Computed values

HSE06 hybrid DFT run on HgAg2GeSe2Te2 [#1], P1 order with 50% unlike pairs finished: calculated band-gap energy = 0.2 eV
r2SCAN meta-GGA run on InCuTe2 [#31] finished: lattice parameter a = 4.426 Å, unit-cell parameter b = 8.871 Å, unit cell dimension c = 6.210 Å, mass density = 5.906 g/cm^3, avg. NN distance r_NN = 2.634 Å, shortest Cu–neighbor distance in the first coordination shell = 2.575 Å; vs experiment: InCuTe2 (chalcopyrite, I-42d): density = 6.1 g/cm³
AM05 run on InAgS2 [#38] (remark: doubtful: it includes the strain energy of another functional's geometry) finished: total energy with respect to the Pmn21-ordered phase = 15.99 meV atom⁻¹
TM run on PtInSi [P4/nmm], +1.5% uniaxial strain along [110], other dimensions held finished: N(E) within ~0.2 eV of E_F = 0.329 states/eV per atom
HSE06 hybrid DFT run on IrCa6O [#162] (remark: without LO-TO splitting) finished: highest Γ-point phonon frequency = 251 cm^-1
SevenNet-0 (machine-learned potential) run on BaKGeO3F [#187] finished: volume per atom = 22 Å³/atom
GGA-PBEsol run on Fe3UB2 [#191], +4.5% biaxial strain in the (0001) plane, other dimensions held finished: N(E) within ~0.2 eV of E_F = 0.939 states/eV per atom, strain energy per atom = 76.67 meV atom⁻¹, average in-plane normal stress (+ tensile, − compressive) = 23.58 GPa
r2SCAN meta-GGA run on Bi2MnCa3O9 [#164] finished: calculated band-gap energy = 0.0 eV